1. HfMnAs2 (P-6m2): r2SCAN formation energy from the elements -0.74 eV atom⁻¹